sX-LDA run on (112̄0) Br₆GeRbSc surface [P312, trigonal], slab thickness = 10.5 Å finished: conduction band minimum below the vacuum level = 3.30 eV
HSE06 hybrid DFT run on (100) Ag₂GeS₂Se surface [Cmc2₁, orthorhombic], slab thickness = 5.9 Å finished: conduction band minimum below the vacuum level = 3.82 eV
DFT-LDA run on (112̄0) MgPbS₂ surface [R3̄m, rhombohedral], slab thickness = 9.7 Å finished: conduction band minimum below the vacuum level = 4.01 eV
DFT (PBEsol) run on (010) Al₂AsB₂N₃ surface [Cm, monoclinic], slab thickness = 5.3 Å finished: conduction band minimum below the vacuum level = 4.01 eV
AM05 run on (100) Al₂O₆SrTi surface [C2/c, monoclinic], slab thickness = 7.8 Å finished: conduction band minimum below the vacuum level = 2.25 eV
DFT (PBEsol) run on (112̄0) Ga₂In₃P₄Sb surface [R3m, rhombohedral], slab thickness = 8.2 Å finished: conduction band minimum below the vacuum level = 4.01 eV
HSE06+D3(BJ) run on PdSnSe4 [P2/m], sheet, 1 layer finished: conduction band minimum below the vacuum level = 5.02 eV
r2SCAN meta-GGA run on (010) CdSeTeZn surface [Cc, monoclinic], slab thickness = 4.3 Å finished: conduction band minimum below the vacuum level = 3.26 eV
HSE06 hybrid DFT run on (112̄0) Pb₅Se₂Te₃ surface [R3̄m, rhombohedral], slab thickness = 8.9 Å finished: conduction band minimum below the vacuum level = 3.56 eV
HSE06 hybrid DFT run on (100) KLiTe₂Zn surface [I4̄m2, tetragonal], slab thickness = 4.3 Å finished: conduction band minimum below the vacuum level = 2.36 eV
r2SCAN+D3(BJ)-ATM run on Ag2AuGaF6 [C2/m], (010) surface, 12.8 Å film finished: conduction band minimum below the vacuum level = 4.73 eV
r2SCAN meta-GGA run on (112̄0) SSc₂Si surface [R3̄m, rhombohedral], slab thickness = 3.7 Å finished: conduction band minimum below the vacuum level = 3.94 eV
optB88-vdW run on Sc2Sb2STe5, sheet (remark: doubtful) finished: conduction band minimum below the vacuum level = 4.42 eV
HSE06 hybrid DFT run on CsAcS2 [R3m], (11-20) surface, 6.6 Å film finished: conduction band minimum below the vacuum level = 1.52 eV
HSE06 hybrid DFT run on MgCN2 [R-3m], (11-20) surface, 8.2 Å film finished: conduction band minimum below the vacuum level = 1.49 eV
MVS run on HfSe₂Te₂Zr [Pm, monoclinic], 2D sheet, layer number N = 1 finished: conduction band minimum below the vacuum level = 4.93 eV
HSE03 run on TaVMo2O11 [R3m], sheet, 2 layers (remark: doubtful) finished: conduction band minimum below the vacuum level = 7.86 eV
HISS run on CeO₂ (cerium dioxide), (111)-oriented film, thickness ~9 Å, Se replacing the outermost O atoms finished: conduction band minimum below the vacuum level = 6.31 eV
mBEEF run on (112̄0) Cd₃Hg₂S₂Te₃ surface [R3m, rhombohedral], slab thickness = 8.8 Å finished: conduction band minimum below the vacuum level = 4.35 eV
r2SCAN meta-GGA run on (112̄0) N₂TeZr₂ surface [P6₃/mmc, hexagonal], slab thickness = 5.5 Å finished: conduction band minimum below the vacuum level = 4.77 eV
HSE06 hybrid DFT run on (100) CdCsInP₂ surface [C2/m, monoclinic], slab thickness = 13.7 Å finished: conduction band minimum below the vacuum level = 2.53 eV
HSE06 hybrid DFT run on (010) In₃La₂Te₆Y surface [C2/m, monoclinic], slab thickness = 20.0 Å finished: conduction band minimum below the vacuum level = 2.95 eV
HSE06 hybrid DFT run on In3As2Sb [Cmc21], (110) surface, 8.6 Å film finished: conduction band minimum below the vacuum level = 3.71 eV
MS2 run on (100) AsKLi₂ surface [Pmmn, orthorhombic], slab thickness = 8.9 Å finished: conduction band minimum below the vacuum level = 2.35 eV